{"formula": "tetragonal Cd1 Mn2 O4 Zn1", "sg": "#121", "xc": "r²SCAN", "remark": "not the ground state", "lowest optical phonon at the zone centre (negative if imaginary) [cm⁻¹]": 96.96}
{"formula": "In2GaAlP4", "sg": "P3m1", "xc": "PBEsol+SOC", "lowest optical phonon at the zone centre (negative if imaginary) [cm⁻¹]": 46.16}
{"formula": "Al2PAs", "sg": "P3m1", "xc": "r²SCAN", "lowest optical phonon at the zone centre (negative if imaginary) [cm⁻¹]": 50.83}
{"formula": "O1-NiO2", "sg": "#164", "case": "[1-100], [0001] shear strain component = +1.2%", "xc": "HSE06+D3", "lowest optical phonon at the zone centre (negative if imaginary) [cm⁻¹]": 575.4}
{"formula": "CdHgZn2S4", "sg": "P-42m", "case": "+3.6% shear strain between [110] and [001]", "xc": "r²SCAN", "lowest optical phonon at the zone centre (negative if imaginary) [cm⁻¹]": 41.54}
{"formula": "rhombohedral Ba1 Pd1 Zn2", "sg": "#166", "case": "+3.6% isotropic strain within the (0001) plane", "xc": "optB88-vdW", "lowest optical phonon at the zone centre (negative if imaginary) [cm⁻¹]": 50.59}
{"formula": "monoclinic Pb3 Sn2 Te6 Zn1", "sg": "#12", "xc": "MACE-MPA-0 (machine-learned potential)", "lowest optical phonon at the zone centre (negative if imaginary) [cm⁻¹]": -73.22}
{"formula": "orthorhombic B4 Sc1 W2", "sg": "#71", "xc": "PET-OMAD-S (machine-learned potential)", "lowest optical phonon at the zone centre (negative if imaginary) [cm⁻¹]": 120.6}
{"formula": "rhombohedral Hg8 S6 Se1 Te1", "sg": "#160", "xc": "Stillinger-Weber (force field)", "lowest optical phonon at the zone centre (negative if imaginary) [cm⁻¹]": 18.16}
{"formula": "tetragonal Fr1 Nb1 S4 Tl2", "sg": "#121", "case": "-1.6% [110] uniaxial strain", "xc": "r²SCAN", "lowest optical phonon at the zone centre (negative if imaginary) [cm⁻¹]": 24.14, "mean electronic relative permittivity": 5.045, "long-wavelength refractive index (mean over directions)": 2.246}
{"formula": "In2GaP2Sb", "sg": "P3m1", "xc": "GGA-PBEsol", "lowest optical phonon at the zone centre (negative if imaginary) [cm⁻¹]": 34.30}
{"formula": "monoclinic P", "sg": "#10", "case": "-0.5% [010] uniaxial strain", "xc": "rVV10", "lowest optical phonon at the zone centre (negative if imaginary) [cm⁻¹]": 146.6}
{"formula": "monoclinic As1 Ba1 P1", "sg": "#11", "xc": "SevenNet-0 (machine-learned potential)", "lowest optical phonon at the zone centre (negative if imaginary) [cm⁻¹]": 48.13}
{"formula": "tetragonal P1 Pt5 Sn1", "sg": "#123", "xc": "HSEsol", "lowest optical phonon at the zone centre (negative if imaginary) [cm⁻¹]": 53.97}
{"formula": "orthorhombic ordered W0.25Mo0.75", "sg": "#71", "xc": "PET-MAD-S 1.6 (machine-learned potential)", "lowest optical phonon at the zone centre (negative if imaginary) [cm⁻¹]": 110.5}
{"formula": "rhombohedral Ba1 Ga4 O9 Sr2", "sg": "#155", "case": "with the lattice vectors of BaSr2In4O9", "xc": "GGA-PBEsol", "lowest optical phonon at the zone centre (negative if imaginary) [cm⁻¹]": -235.3}
{"formula": "hexagonal Pt5 W1", "sg": "#189", "case": "external pressure of 4.5 GPa", "xc": "GGA-PBEsol", "lowest optical phonon at the zone centre (negative if imaginary) [cm⁻¹]": 83.29}
{"formula": "Mn4GaC", "sg": "I422", "xc": "GGA-PBEsol", "remark": "not the ground state; doubtful", "lowest optical phonon at the zone centre (negative if imaginary) [cm⁻¹]": -109.5}
{"formula": "Cu2CdSiS2Te2", "sg": "C2", "xc": "PET-OMat-S (machine-learned potential)", "lowest optical phonon at the zone centre (negative if imaginary) [cm⁻¹]": 48.89}
{"formula": "tetragonal In2 Ti2 Zn1 Zr1", "sg": "#139", "xc": "r²SCAN", "lowest optical phonon at the zone centre (negative if imaginary) [cm⁻¹]": 75.25}
{"formula": "cubic ordered Ge0.5Si2.5N4", "sg": "#216", "case": "+0.8% [111] uniaxial strain", "xc": "r²SCAN", "lowest optical phonon at the zone centre (negative if imaginary) [cm⁻¹]": 292.0, "mean lattice thermal conductivity at 300 K [W/(m K)]": 76.84, "lattice thermal conductivity across the c axis at 300 K [W/(m K)]": 76.51, "lattice thermal conductivity along the c axis at 300 K [W/(m K)]": 77.50, "mean lattice thermal conductivity at 300 K with a single isotope of each element [W/(m K)]": 81.70}
{"formula": "monoclinic Cl1 Ga1 Se1", "sg": "#11", "xc": "HSE06+D3", "lowest optical phonon at the zone centre (negative if imaginary) [cm⁻¹]": 48.94}
{"formula": "monoclinic ordered Sn0.25Ge0.75S", "sg": "#6", "case": "+2.4% isotropic strain within the (001) plane", "xc": "rVV10", "lowest optical phonon at the zone centre (negative if imaginary) [cm⁻¹]": 42.28}
{"formula": "trigonal Mo1 V5", "sg": "#164", "xc": "HISS", "remark": "doubtful: it relaxed to a cell whose proportions differ from the given one's by over 8%", "lowest optical phonon at the zone centre (negative if imaginary) [cm⁻¹]": 96.90}